At the HSE06 on r2SCAN geometries level, a Zn atom (bonded to 4 O; 3.69 Å from the defect) at an O vacancy (charge 0; the missing O was bonded to 1 Ga and 2 Zn; nearest metals Ga at 1.4 Å, Zn at 1.6 Å, Zn at 2.4 Å, Zn at 3.2 Å and In at 3.5 Å) in a-InGaZnO₄ at a low density of 5.24 g/cm³ (remark: such values missed their lab check; a learned potential made the glass) shows a ⁶⁷Zn NQCC (C_Q) of -26.4 MHz.